First-principles data

Crystal; Symmetry; Case; Functional; Remark; Result
Sc3V3Tl2C2; P-4m2; -; MACE-MPA-0 (machine-learned potential); -; "elastic stiffness constant C44 55.20 GPa; Poisson's ratio (Voigt–Reuss–Hill average) 0.257"
WSeTe; P-3m1; -; HSE06@PBE; -; computed smallest valence-to-conduction band gap at the same k-point 1.938 eV
antifluorite Li2Se; -; selenium-site arsenic, 1/16 substitution; DFT (PBE); -; "cell spin magnetic moment 1 μ_B; maximum site-projected spin moment 0.214 μ_B"
MgCdSTe; R3m; (11-20) surface, 8.6 Å film; r2SCAN meta-GGA; -; electron affinity (EA) 3.73 eV
Zn2GeO4 (110); I-42d; film thickness 5.0 Å; DFT (PBE); doubtful: it includes the strain energy of another functional's geometry; specific surface energy 0.68 J m⁻²
diamond-cubic Ge (001); Fd-3m; 7.2-Å-thick slab passivated with hydrogen; DFT-LDA; -; electron affinity (EA) 3.98 eV
B6P; R-3m; neutral vacant boron site (next to 6 B), 28-atom supercell, P-rich conditions; PET-OMat-S (machine-learned potential); -; formation energy E_f 4.03 eV
Zr3TaTe8; P2/m; -; PBE+D3(BJ); -; "unit-cell parameter a 6.528 Å; cell length b 3.805 Å; lattice constant c 13.16 Å; mass per unit volume 7.497 g/cm^3; mean nearest-neighbour distance 2.844 Å; β (conventional cell) 90.07 °"
Ti4N4Cl3Br; Fmm2; -; r2SCAN+D3(BJ)-ATM; doubtful; m_e* 0.42 m0
SnSiC2; Imm2; -; DFT (PBEsol); -; computed E_gap 0.00 eV
MgSc2Al; -; (110) thin film, thickness of about 7 Å, with substitution of the outermost Mg by Ag; DFT (PBEsol); -; "mean nearest-neighbour distance 2.883 Å; z_max − z_min of the atomic positions 4.829 Å; nearest-neighbor distance between a substituted site and the rest of the film 2.748 Å"
Hg2Zn3S2Se3; Cm; neutral Hg vacancy (next to 1 S and 3 Se), 30-atom cell; DFT (PBEsol); doubtful; "cell spin magnetic moment 0.193 μ_B; maximum site-projected spin moment 0.023 μ_B"
InAlAsSb; R3m; neutral antisite indium on the arsenic sublattice, vs. pure elements, 28 atoms/cell; revTPSS; doubtful: it includes the strain energy of another functional's geometry; formation energy E_f 1.04 eV
HfTiSi4 (110); F222; film thickness 6.3 Å; DFT (PBE); -; electronic density of states near the Fermi level (within about 0.2 eV) 0.519 states/eV per atom
Ge2N2O; Cmc21; -; mBJ; -; computed E_gap 4.31 eV
Cs2Pb2Br5Cl; I4/mmm; -; DFT (PBEsol); -; direction-averaged hole mass m_h (harmonic mean) 0.141 m0